DFT results

Formula & Space group & Case & Functional & Remark & Result \\
\hline
GaAgLa$_{6}$ & No. 139 & (100) facet, t$_{film}$ = 13.3 Å & r²SCAN & - & E$_{surf}$ 0.70 J/m^2 \\
AgPd$_{4}$ & No. 166 & (10$\bar{1}$1) facet, t$_{film}$ = 9.5 Å & r²SCAN+SOC & - & density of electronic states g(E) within roughly 0.2 eV on either side of the Fermi level 1.580 states/eV per atom \\
SnIrSe & No. 14 & Al-for-Sn substitution, 1 out of 12 & r²SCAN & - & computed largest gap near E$_{F}$ 0.515 eV; computed energy separation between the highest filled and lowest empty states 0.000 eV \\
Cs2PdHgCl6 & I4/mmm & (100) surface, 11.1 Å film & PBEsol & - & ionisation energy 5.99 eV \\
Ti3Ir2NiIn2Al & Amm2 & (010) surface, 6.3 Å film & PET-OMat-S (machine-learned potential) & - & E$_{surf}$ 1.60 J/m^2 \\
PtAl3 & Pnma & (100) surface, 10.2 Å film & r²SCAN+rVV10 & - & computed band gap 0.00 eV \\
layered RhLiO$_{2}$ & - & (11$\bar{2}$0) facet, t$_{film}$ = 9.1 Å & r²SCAN & - & mean nearest-neighbour distance 1.979 Å; film thickness measured between the outermost atomic centers 7.632 Å; minimum distance between any two atoms 1.940 Å \\
CuFeSb & - & (100) film, about 8 Å thick, with Ag for the outermost Cu & r²SCAN & - & net spin moment 0.86 μB per atom \\
W$_{5}$Ta$_{7}$ & No. 65 & - & mBEEF & - & density of electronic states g(E) within roughly 0.4 eV on either side of the Fermi level 0.812 states/eV per atom \\
Sc$_{2}$GeTe & No. 166 & neutral Sc-on-Ge antisite, 28-atom supercell, referenced to the pure elements & r²SCAN+rVV10 & - & formation enthalpy 4.50 eV \\
BiNiZr & No. 216 & (110) facet, t$_{film}$ = 4.4 Å & r²SCAN & - & density of electronic states g(E) within roughly 0.2 eV on either side of the Fermi level 1.560 states/eV per atom \\
W$_{2}$Ti$_{2}$C$_{3}$ & No. 12 & - & r²SCAN & - & heat of formation -0.63 eV atom⁻¹ \\
Sb3AsS6 & Pmc21 & sheet, 2 layers & HSE06+D3(BJ) & doubtful & conduction band minimum below the vacuum level 4.65 eV \\
Nb$_{2}$HfB$_{4}$ & No. 71 & neutral B vacancy (3-fold site), 35-atom supercell, referenced to the pure elements & r²SCAN+D3(BJ)-ATM & - & formation enthalpy 2.84 eV \\
ZnRb$_{2}$GeSe$_{4}$ & No. 121 & Al-for-Zn substitution, 1 out of 4 & r²SCAN & - & lattice parameter along the a axis 8.298 Å; unit-cell parameter c 6.628 Å; average nearest-neighbor distance at the 4-coordinate dopant site 2.427 Å; volumetric strain based on volume per atom 0.193 % \\
germanium monoxide & No. 31 & atomically thin sheet, 2-layer slab & LDA & - & ionisation energy 5.38 eV \\